Formula & Space group & System & Theory & Result \\
\hline
Ba4O3 & R-3m & - & r2SCAN & unit cell dimension a 3.947 Å; lattice constant c 40.82 Å \\
monoclinic GaAlPSb & No. 8 & - & r2SCAN & unit cell dimension a 15.18 Å; unit-cell edge length b 4.093 Å; lattice constant c 7.094 Å; mass density 4.234 g/cm³; ⟨d$_{NN}$⟩ 2.451 Å; conventional-cell β 117.4 degrees \\
tetragonal Ba$_{2}$Ca$_{2}$SbBiS & No. 107 & - & HSE06 & unit cell dimension a 5.268 Å; lattice constant c 18.12 Å; mass density 4.738 g/cm³; ⟨d$_{NN}$⟩ 3.025 Å; avg. NN distance (Ba) 3.140 Å \\
Cd4S3Te & Pm & - & r2SCAN & unit cell dimension a 6.971 Å; unit-cell edge length b 4.280 Å; lattice constant c 7.408 Å \\
orthorhombic V$_{3}$AsN & No. 63 & substitutional O impurity at the N site, substituted fraction x = 1/6 & r2SCAN & unit cell dimension a 3.163 Å; unit-cell edge length b 9.940 Å; lattice constant c 7.530 Å; ⟨d$_{NN}$⟩ (dopant site, 6-fold coordination) 2.045 Å; volumetric strain based on volume per atom 0.035 % \\
monoclinic Y$_{3}$PtNi$_{8}$ & No. 8 & - & r2SCAN & unit cell dimension a 8.557 Å; unit-cell edge length b 4.940 Å; lattice constant c 8.603 Å \\
orthorhombic CaYCuTe$_{3}$ & No. 63 & substitutional Zn impurity at the Cu site, substituted fraction x = 1/6 & r2SCAN & unit cell dimension a 4.245 Å; unit-cell edge length b 14.27 Å; lattice constant c 11.41 Å; ⟨d$_{NN}$⟩ (dopant site, 4-fold coordination) 2.650 Å; volumetric strain based on volume per atom 0.474 % \\
TaW2Mo2Si10 & I4/mmm & Sn substituting for Si (next to 5 Si, 1 Ta and 4 W), 2.5% Sn & r2SCAN & unit cell dimension a 3.228 Å; lattice constant c 39.59 Å; ⟨d$_{NN}$⟩ (dopant site, 10-fold coordination) 2.719 Å; volumetric strain based on volume per atom 1.158 % \\
tetragonal Ca$_{4}$ZnAl & No. 123 & - & r2SCAN & unit cell dimension a 3.725 Å; lattice constant c 13.31 Å \\
tetragonal ZrWO$_{4}$ & No. 141 & substitutional Ta impurity at the Zr site, substituted fraction x = 1/4 & r2SCAN & unit cell dimension a 4.955 Å; lattice constant c 10.08 Å; ⟨d$_{NN}$⟩ (dopant site, 8-fold coordination) 2.124 Å; volumetric strain based on volume per atom -0.847 % \\
trigonal HfZr$_{2}$SSe$_{5}$ & No. 156 & substitutional Br impurity at the Se site (site 3 of 5), substituted fraction x = 1/20 & r2SCAN+D3(BJ) & unit cell dimension a 3.747 Å; lattice constant c 18.42 Å; ⟨d$_{NN}$⟩ (dopant site, 3-fold coordination) 2.787 Å; volumetric strain based on volume per atom -0.209 % \\
monoclinic Sr$_{3}$Cu$_{2}$Ga$_{7}$ & No. 12 & substitutional Mn impurity at the Cu site, substituted fraction x = 1/6 & r2SCAN & unit cell dimension a 9.841 Å; unit-cell edge length b 5.683 Å; lattice constant c 9.292 Å; ⟨d$_{NN}$⟩ (dopant site, 6-fold coordination) 2.642 Å; volumetric strain based on volume per atom 0.776 % \\